HISS predicts that the (010) facet of Ti2VSi3 [Amm2] (3.7 Å thick) has a calculated electronic band gap of 0.00 eV.
DFT (r2SCAN) predicts that LiAlS2 [I-42d] has a C44 of 38.05 GPa, a ν (Hill average) of 0.290, a longitudinal wave speed c_L in a polycrystal of 6.314 km/s, an isotropic aggregate V_S of 3.436 km/s and a Θ_D (elastic) of 421.2 K.